Simulation summary

We ran r²SCAN on BiSnNi2 (space group Pmmn, #59) and found that its ε′(633 nm) is -5.7 and its ε″(633 nm) is 16.

We ran r²SCAN on Na3Sm2TmS6 (space group C2/m) and found that its average electron effective mass is 0.56 m_e.

When Sc6NiCu5 (space group Cmmm) is calculated with r²SCAN, the elastic modulus c44 is 48.0 GPa, the elastic modulus c55 is 47.8 GPa and the elastic modulus c66 is 39.4 GPa.

When AuIr2RuLa6 (space group R3, #146) is calculated with r²SCAN, the interband ε_2 at 3 eV is 14 and the interband ε_2 at 5 eV is 6.8.